Simulation summary

crystal	system	theory	remark	result
(Sc_Ga, O_N) defect pair at the 180° domain wall parallel to (21-30) in hexagonal wurtzite GaN	IDB*-type boundary kinked every 2½ cells, advancing by displacement of its kinks, defect in the +1 charge state occupying (0.333, 0.667, 0) and (0.333, 0.667, -0.5) of the non-polar parent structure's cell, 87 Å² of wall per defect	HSE06 on r2SCAN+rVV10 geometries	not checked against measurements; uncorrected for its images' field, which can attract the wall	binding energy between defect and domain wall, Eb > 0 for attraction 0.096 eV; magnitude of the defect energy difference between the two domains 0.298 eV
V_O at the 180° domain wall parallel to (010) in the polar orthorhombic Pca2₁ phase of Hf0.5Zr0.5O2	with the tetragonal pattern reversed and the polar layers in register, which is locally Pbca, cations ordered in planes that alternate along c, at +1% biaxial strain across the polar axis, charge 0, defect at (0.25, 0.25, 0.25) of the non-polar parent's cell, 4-fold O site, one defect per 53 Å² of wall	PBEsol on r2SCAN+rVV10 geometries	not checked against measurements	binding energy between defect and domain wall, Eb > 0 for attraction 0.016 eV; magnitude of the defect energy difference between the two domains 0.023 eV
Al substituting for Hf at a (011)-oriented head-to-tail 90° domain wall in ferroelectric orthorhombic HfO2 (Pca21)	twin law (a,b,c) → (a,c,b), defect of charge -1 at (0.5, 0.5, 0) in the nonpolar parent-phase cell, 1 defect/74 Å² of wall	r2SCAN on r2SCAN+rVV10 geometries	not checked against measurements; the two domains differ here, though by symmetry they shouldn't; the periodic cell distorts the wall's potential step; the wall slides freely from some places; the wall is held partway through a step, so it depends on the defects' spacing; uncorrected for its images' field, which can attract the wall	binding energy between defect and domain wall, Eb > 0 for attraction 0.235 eV
Ta in place of Ga at the 180° domain wall on (21-30) in wurtzite GaN	an IDB* with a kink every 2½ cells, whose step moves those kinks, charge +2, one defect per 87 Å² of wall	r2SCAN+rVV10	not checked against measurements; uncorrected for its images' field, which can attract the wall	binding energy between defect and domain wall, Eb > 0 for attraction 0.203 eV; magnitude of the defect energy difference between the two domains 0.000 eV
Y on the Hf sublattice paired with a missing O atom at the 180° ferroelectric domain wall on (100) in polar orthorhombic (Pca2₁) HfO2	tetragonal mode preserved across the wall, polar layers in registry, q = +1, defect pair at (0, 0, 0) and (0.25, -0.25, 0.25) in the nonpolar parent cell, 3-fold coordinated O site, one pair per 51 Å² of wall	r2SCAN on r2SCAN+rVV10 geometries	not checked against measurements; the defect changes its form as the wall passes; a layer can be half reversed, so the wall's places are only nominal; the wall slides freely from some places; the fixed cell favours places midway through a step; the wall is held partway through a step, so it depends on the defects' spacing; uncorrected for its images' field, which can attract the wall	binding energy between defect and domain wall, Eb > 0 for attraction 0.490 eV
wurtzite AlN with a pair of Sc atoms on Al sites at the 180° domain wall on (21-30)	IDB*-type boundary kinked every 2½ cells, advancing by displacement of its kinks, defect in the 0 charge state occupying (0.333, 0.667, 0) and (-0.667, 0.667, 0) of the non-polar parent structure's cell, 82 Å² of wall per defect	r2SCAN on r2SCAN+rVV10 geometries	not checked against measurements	binding energy between defect and domain wall, Eb > 0 for attraction 0.063 eV; magnitude of the defect energy difference between the two domains 0.000 eV
Mg substituting for Ti at the 180° domain wall on (100) in tetragonal PbTiO3	film lattice parameters a and b pinned to SrTiO3, defect charge -2, on site (0.5, 0.5, 0.5) of the non-polar prototype cell, one defect in every 65 Å² of wall plane	r2SCAN on r2SCAN+rVV10 geometries	not checked against measurements; uncorrected for its images' field, which can attract the wall	binding energy between defect and domain wall, Eb > 0 for attraction 0.191 eV; magnitude of the defect energy difference between the two domains 0.000 eV
Gd on the Hf sublattice paired with a missing O atom at the 180° ferroelectric domain wall on (010) in polar orthorhombic (Pca2₁) Hf0.5Zr0.5O2	with the tetragonal pattern reversed and the polar layers in register, which is locally Pbca, cations ordered in planes that alternate along c, charge +1, defect at (0, 0, 0) and (0.25, -0.25, 0.25) of the non-polar parent's cell, 3-fold O site, one defect per 53 Å² of wall	r2SCAN on r2SCAN+rVV10 geometries	not checked against measurements; uncorrected for its images' field, which can attract the wall	binding energy between defect and domain wall, Eb > 0 for attraction 0.049 eV; magnitude of the defect energy difference between the two domains 0.000 eV
Zr in place of Ga at the 180° domain wall on (21-30) in wurtzite GaN	an IDB* with a kink every 2½ cells, whose step moves those kinks, charge +1, one defect per 87 Å² of wall	HSE06 on r2SCAN+rVV10 geometries	not checked against measurements; uncorrected for its images' field, which can attract the wall	binding energy between defect and domain wall, Eb > 0 for attraction 0.139 eV; magnitude of the defect energy difference between the two domains 0.000 eV
Gd in place of Al at the 180° domain wall on (21-30) in wurtzite AlN	an IDB* with a kink every 2½ cells, whose step moves those kinks, charge 0, one defect per 82 Å² of wall	HSE06 on r2SCAN+rVV10 geometries	not checked against measurements; a deeper place may be missing	binding energy between defect and domain wall, Eb > 0 for attraction 0.053 eV
proton bound to O at the head-to-tail 90° domain wall on (011) in polar orthorhombic (Pca21) HfO2	a twin that exchanges b and c, by the operation (a,c,b), charge +1, defect at (0.25, 0.75, 0.75) of the non-polar parent's cell, 3-fold O site, one defect per 74 Å² of wall	r2SCAN on r2SCAN+rVV10 geometries	not checked against measurements; the periodic cell distorts the wall's potential step; the wall slides freely from some places; the wall is held partway through a step, so it depends on the defects' spacing; uncorrected for its images' field, which can attract the wall	binding energy between defect and domain wall, Eb > 0 for attraction 0.271 eV
La on the Hf sublattice paired with a missing O atom at the 180° ferroelectric domain wall on (010) in polar orthorhombic (Pca2₁) Hf0.5Zr0.5O2	with the tetragonal pattern reversed and the polar layers in register, which is locally Pbca, cations ordered in planes that alternate along c, charge +1, defect at (0, 0, 0) and (-0.25, -0.25, -0.25) of the non-polar parent's cell, 3-fold O site, one defect per 53 Å² of wall	r2SCAN on r2SCAN+rVV10 geometries	not checked against measurements; uncorrected for its images' field, which can attract the wall	binding energy between defect and domain wall, Eb > 0 for attraction -0.020 eV; magnitude of the defect energy difference between the two domains 1.283 eV